First-principles data

Compound & Case & Method & Remark & Thermodynamically stable charge state with the Fermi level at the Si valence band maximum [e] & Stable defect charge at the n-type limit of the Si gap (E_F = E_CBM) [e] \\
\hline
H interstitial close to the Si(110)/SiO₂ interface & z = 4.4 Å into a-SiO₂ (z = 0 at interface 1), nearest bonded atoms 1 O at q = +1 and 1 Si at q = -1 & HSE06 & one site in one model; shallow levels aren't counted; its rebonding leaves an atom further out short of a bond; its depth differs with its charge & 1 & -1 \\